First-principles data

## 4H-AgI, two-dimensional crystal, 4-layer
rVV10 results
mean electron mass: 0.23 electron masses